DFT results

Crystal & Space group & Case & Theory & Remark & Result \\
\hline
manganese hafnium tin oxide (Mn2HfSnO6) & R3 & - & PBEsol+DMFT & - & largest screened d-shell local moment in the paramagnetic phase 4.843 μB; maximum equal-time d-shell moment 4.859 μB \\
intermetallic Ta3WRu2(101) surface & P4/mmm & 6.0 Å thick & r2SCAN+SOC & - & N(E) within ~0.2 eV of EF 0.991 states/eV per atom \\
LaAgS2O8 & P-3m1 & - & DFT-PBEsol & doubtful & hole effective mass (harmonic mean over directions) 3.975 mₑ \\
intermetallic Co5Pt7 & Cm & Ir replacing Co (site 4 of 5), on 1 of 15 sublattice sites & PET-OMat-S (machine-learned potential) & - & energy of substitution 0.3 eV \\
Cr3Si-type V3Au & - & Pt replacing Au, on 1 of 8 sublattice sites & DFT-PBEsol & - & unit-cell edge length a 4.800 Å; average distance from the dopant site to its 12 nearest neighbors 2.655 Å; per-atom volume change ΔV/V0 -0.379 % \\
PdZn3 & Pm-3m & (111) surface, 8.8 Å film & DFT (LDA) & - & E_vac − EF 4.9 eV \\
barium gallium oxide (BaGa4O7) & Pmn21 & - & hybrid DFT (HSE06) & - & unit-cell edge length a 13.27 Å; unit-cell parameter b 5.307 Å; length of lattice vector c 5.052 Å \\
Cd3Hg4STe6 & P1 & - & HSEsol & - & calculated largest eigenvalue gap in the neighborhood of the Fermi level 0.556 eV; calculated energy of the lowest unoccupied state relative to the highest occupied state 0.556 eV \\
La2Fe2O3S2(100) surface & I4/mmm & 7.9 Å thick & DFT-PBEsol & - & surface energy per unit area 0.9 J m⁻² \\
rubidium oxide (RbO8) & C2/m & (100) surface, 7.0 Å thick & hybrid DFT (HSE06) & - & E_vac − EF 5.3 eV \\
Au5Ag6Zn & Immm & - & DFT (r2SCAN) & - & unit-cell edge length a 4.033 Å; unit-cell parameter b 8.394 Å; length of lattice vector c 12.14 Å; mass per unit volume 13.72 g/cm3; avg. NN distance rNN 2.838 Å; shortest interatomic contact 2.771 Å \\
intermetallic YNi4Al & Cmmm & neutral Al-on-Y antisite, 36-atom simulation cell, with respect to the elemental phases & PET-OMAD-S (machine-learned potential) & - & formation enthalpy 1.6 eV \\
zirconium nitride (Zr3N) & R-3c & (10-10) surface, 8.1 Å thick & hybrid DFT (HSE06) & doubtful: it includes the strain energy of another functional's geometry & surface energy per unit area 2.1 J m⁻² \\
intermetallic SrLa2Cu6(10-10) surface & P6/mmm & 6.4 Å thick & r2SCAN+SOC & - & E_vac − EF 3.3 eV \\
titanium tantalum aluminum carbide (TiTaAl2C4) & C2/m & - & PET-OMat-S (machine-learned potential) & - & cell volume per atom 10 Å³ per atom \\
intermetallic Hf2Au2In & P42/mnm & Sn replacing In, on 1 of 8 sublattice sites & DFT (r2SCAN) & - & unit-cell edge length a 7.551 Å; length of lattice vector c 6.980 Å; average distance from the dopant site to its 14 nearest neighbors 3.258 Å; per-atom volume change ΔV/V0 0.105 % \\
intermetallic Nb13Pd3 & Amm2 & - & TM & - & N(E) within ~0.4 eV of EF 0.911 states/eV per atom \\
Ga2Al2AsSb3 & Pmm2 & neutral As-on-Ga antisite (next to 2 As and 2 Sb), 32-atom simulation cell, with respect to the elemental phases & r2SCAN+SOC & doubtful: it includes the strain energy of another functional's geometry & formation enthalpy 1.6 eV \\
calcium yttrium selenide (Ca4YSe5) & I4/m & (100) surface, 9.2 Å thick & DFT (LDA) & doubtful & E_vac − EF 2.7 eV \\
potassium indium sulfide (KInS) & Cmcm & (001) surface, 9.0 Å thick & TM & doubtful: it includes the strain energy of another functional's geometry & surface energy per unit area 0.3 J m⁻² \\
vanadium chromium carbide (V5CrC4) & Cm & - & DFT-PBEsol & - & N(E) within ~0.4 eV of EF 0.579 states/eV per atom; ΔH_mix relative to Cr3C2 (Cmcm) and V3C2 (Cmcm) 6.927 meV per atom \\
Sr2CdPAs & Cmc21 & - & DFT-PBEsol & - & bulk modulus B 47 GPa \\
intermetallic Ba3Sr3Ca(0001) surface & P63/m & 3.4 Å thick & DFT (r2SCAN) & - & N(E) within ~0.2 eV of EF 2.204 states/eV per atom \\
magnesium copper oxide (MgCu3O4) & Pm-3m & - & DFT-PBEsol & - & cell volume per atom 9 Å³ per atom \\